the reaction AlH2(CH2CHCH2)* → AlH2* + CH2CHCH2* on Al/Ni-terminated NiAl(110) | harmonic transition-state theory on RPBE//rev-vdW-DF2 | log10 k_fwd (s⁻¹) at 200 °C 2.3 | log10 k_fwd (s⁻¹) at 300 °C 4.0 | log10 k_fwd (s⁻¹) at 400 °C 5.2 | log10 of the backward rate constant in site⁻¹ s⁻¹ at 300 °C and unit coverages 8.4 | log10 of the reactive sticking probability at 300 °C -2.9
Pt(CH3)3* → Pt(CH3)2* + CH3* over the Si-terminated (011) facet of PtSi (b < a < c) | rev-vdW-DF2 (remark: this method missed its lab check; no saddle was found on the path) | peak energy of the proposed reaction pathway with respect to the adsorbed reactant 0.00 eV
(0001)-oriented wurtzite Al0.67Sc0.33N between shorted (001)-oriented platinum electrodes, 8 cation layers thick, ordered alloy with minority cations in zigzag chains, fcc Pt strained to match the film, abrupt interfaces, single domain | TASK on r2SCAN+rVV10 geometries (remark: the same calculation in r2SCAN+rVV10 missed its lab check; the electrode is strained by up to 5.8%; includes any change in the interface's bonding) | change in electron Schottky barrier height on polarization reversal (P away from minus toward the electrode) -0.21 eV
a-InGaZnO4 (low density, 5.53 g/cc), O atom (of a hydroxyl; neighbours Ga at 2.12 Å (which has 5 O), In at 2.23 Å (6 O), In at 2.27 Å (5 O); H at 0.964 Å; 0.96 Å from the defect) at interstitial H (charge +1; as a hydroxyl; nearest metals In at 2.6 Å, Ga at 2.6 Å, In at 3.0 Å, Ga at 3.0 Å and Zn at 3.5 Å) | r2SCAN ΔSCF (remark: a learned potential made the glass; includes a lasting rearrangement of the glass; without the cell's charged background, about 0.2 eV higher per unit of positive charge) | O 1s core-level shift (CLS) from the mean O binding energy in the pristine film 1.53 eV
uncovered TiN(100) compared with amorphous SiO2 having an OH density of 4.1 nm⁻², initial uptake of (2,4-dimethylpentadienyl)(ethylcyclopentadienyl)ruthenium after the inhibitor acetylacetone (enol) (100 Pa; a layer with a one-molecule gap in each cell wherever it stays), 10 Pa precursor partial pressure | transition-state theory on rev-vdW-DF2//r2SCAN+rVV10 (no better than guessing on published processes) (remark: this method missed its lab check on sticking probabilities; first steps on ideal surfaces, not a film's selectivity; one patch of a glass that a learned potential made; the limits are for a further step that takes 1 s or no time; the slab has a lower form; this approach missed its lab check on selectivity; uptake on SiO2 is rough; uptake on TiN(100) may be too low) | log₁₀ of uptake rate on TiN(100) over SiO2 (lower limit, 150 °C) -64.0 | upper end of the estimated range of log10 of the TiN(100)-to-SiO2 uptake rate ratio at 150 °C -54.6
hexagonal Ti2P (P-62m) | r2SCAN+rVV10//rev-vdW-DF2 (remark: not checked against measurements) | E_f (from solid Ti and black phosphorus) -1.19 eV/atom
bare monoclinic HfO2(-111), ordered monolayer of the thiol C11H25NS (R-SH → RS* + H*, R = 11-aminoundecyl, H* on a surface anion) | BEEF-vdW on rev-vdW-DF2 geometries (remark: this kind of calculation missed its lab check; at one density or more, protons moved, so the layer isn't quite the equation's product) | preferred areal density based on per-molecule energy (2.29 versus 4.58) 2.29 molecules/nm²
gas-phase dissociative electron attachment e⁻ + Ga(hfac) → Ga + hfac⁻, hfac: hexafluoroacetylacetonato | r2SCAN-D4//ωB97X-D3(BJ) (remark: not checked against measurements) | thermochemical threshold at 0 K 0.59 eV
the reaction Si2Cl6* → 2 SiCl3* on Si-terminated Mo5Si3(110) | RPBE//rev-vdW-DF2 (remark: the path may rise further; a lower path, on which other bonds change too, may exist; only an estimate, as no saddle converged) | apparent activation barrier, referenced to the gas-phase reactant 1.60 eV
Ru (P63/mmc), free-standing 0.7 nm thick (10-10) film, 6 atomic layers, both faces Ru-terminated and cut 0.78 Å above the next layer, with 8.7 N atoms/nm² adsorbed in an ordered layer on the top face, 300 K, current along [1-210], by projection on atomic spheres | DFT-r2SCAN (remark: magnetic here, unlike the bulk, perhaps spuriously; functionals differ widely on its moments) | proportion of the total ballistic conductance G_bal in the nitrogen adlayer 2.7 % | relative contribution of atomic layer 1 from the top to the ballistic conductance 15.4 % | relative contribution of atomic layer 2 from the top to the ballistic conductance 14.6 % | relative contribution of atomic layer 3 from the top to the ballistic conductance 16.0 % | relative contribution of atomic layer 4 from the top to the ballistic conductance 17.2 % | relative contribution of atomic layer 5 from the top to the ballistic conductance 15.7 %
diamond-cubic Ge, pair made of a substitutional phosphorus dopant and a substitutional aluminum dopant, at the measured lattice, charge 0, atom: Ge with 3 Ge at 2.44 to 2.45 Å and 1 Al at 2.45 Å, 2.5 Å from the defect | PBEsol ΔSCF on r2SCAN geometries (remark: such values missed their lab check; one k-point can split like atoms by about 0.3 eV) | Ge 2p binding energy shift with respect to the pristine bulk -0.34 eV
amorphous Ga2O3, O atom (bonded to 3 Ga; 3.53 Å from the defect) at interstitial H (charge -1; as a hydroxyl; nearest metals Ga at 2.4 Å, Ga at 2.7 Å, Ga at 2.8 Å, Ga at 2.9 Å and Ga at 3.1 Å) | LAK on r2SCAN geometries (remark: such values missed their lab check; a learned potential made the glass; metals trap two of the electrons, and in HSE06 such forms are almost never as stable as charge +1; the sign means little, as η is near 1) | ¹⁷O quadrupolar coupling constant C_Q -4.16 MHz
gas-phase dissociation AsMe → As + CH3 | r2SCAN-D4//ωB97X-D3(BJ) (remark: not checked against measurements) | bond dissociation energy at 0 K 2.33 eV
hydroxylated α-Al2O3(0001) surface with 15.3 bridging OH groups per nm², Cl atom (bonded to In; accepting an H bond from O; one of 3 alike) of intact adsorbed InCl3, coverage = 0.73/nm2 | r2SCAN ΔSCF on r2SCAN+rVV10 geometries (remark: not checked against measurements) | E_B(Cl 2p3/2) − E_B(Cl 2p3/2, Cl bonded to In in InCl3 gas) -3.47 eV | ΔBE_initial(Cl 2p3/2) vs. Cl bonded to In in InCl3(g) -2.62 eV | screening term in ΔE_B(Cl 2p3/2) relative to In-bound Cl in InCl3(g) -0.85 eV
gas-phase reaction BiH2(NMe2) → BiH3 + MeN=CH2 | transition-state theory on r2SCAN-D4//PBE0-D3(BJ) (remark: not checked against measurements) | log10(k∞/s⁻¹) at 200 °C -14.2 | log10(k∞/s⁻¹) at 300 °C -9.4 | log10(k∞/s⁻¹) at 400 °C -6.0
tetragonal Ta4N3 (I4/mmm), molybdenum diffusing by the vacancy mechanism, ordered compound, not a random alloy, X_Ta–V_Ta pair (X = migrating atom) | PBEsol on r2SCAN geometries (remark: the same calculation in r2SCAN missed its lab check) | diffusion activation energy at constant vacancy concentration 4.62 eV